{"compound": "ZrSnSiGeO₈", "space_group": "#47", "method": "SevenNet-0 (machine-learned potential)", "average volume per atom [Å³/atom]": 11.0}
{"compound": "hcp yttrium", "system": "substitutional zirconium impurity, 1 in 36", "method": "PBEsol", "DOS within ~0.4 eV of E_F [states/eV per atom]": 1.633}
{"compound": "SrAl₂Si₂ (11-20) surface", "space_group": "#164", "system": "8.4 Å film", "method": "PBEsol", "average nearest-neighbor distance [Å]": 2.601, "film thickness t from the outermost nuclear positions [Å]": 6.532, "shortest interatomic distance [Å]": 2.438}
{"compound": "CoAgAl₂", "system": "(110)-oriented slab, about 8 Å thick (on the ordered crystal's own axes), with Sn for the outermost Al", "method": "PBE", "WF [eV]": 4.17}